Calculations on a primary O recoil in silicon dioxide (SiO2) (180-atom α-quartz-type supercell at 0 K, 20.6 eV transferred to a primary knock-on atom with 2 bonded Si neighbors, impulse tilted approx. 3° from [000-1] and 45° from the direction toward one of them, Si atom at forward distance 1.1 Å and perpendicular distance 1.2 Å, individual trajectory) with r²SCAN molecular dynamics yield a ΔE_pot at 28.74 fs (relative to the pristine crystal) of 14.09 eV, a ΔE_pot at 43.43 fs (relative to the pristine crystal) of 15.76 eV, a ΔE_pot at 61.92 fs (relative to the pristine crystal) of 16.54 eV, a ΔE_pot at 95.67 fs (relative to the pristine crystal) of 13.96 eV, a ΔE_pot at 140.51 fs (relative to the pristine crystal) of 14.35 eV and a ΔE_pot at 207.79 fs (relative to the pristine crystal) of 13.23 eV.